Simulation summary

Crystal  Space group  System  Functional  Surface energy σ [J/m^2]
trigonal CoCuNi  P3m1, No. 156  (11-20) surface, t_film = 3.7 Å  DFT-PBEsol  2.49